| Compound | Space group | System | Theory | Result |
|---|---|---|---|---|
| Hf2S5SeZr | P3m1 | +1.5% (0001) biaxial strain | PBE+D3(BJ) | effective mass of electrons 0.73 m_e |
| Ni4O8SiTi | F-43m | +1.6% uniaxial strain parallel to [001] | HSE | net magnetization 0.57 Bohr magnetons per atom |
| CuS2Sc | I-42d | - | GGA-PBE | mass density 3.368 g/cm3; mean nearest-neighbor separation 2.374 Å; lattice constant a 5.461 Å; c 11.42 Å; ⟨dNN⟩ (Sc site, 4-fold coordination) 2.459 Å |
| AlGaInN3 | Cc | - | GGA-PBEsol | mh* (harmonic average over directions) 0.456 m_e |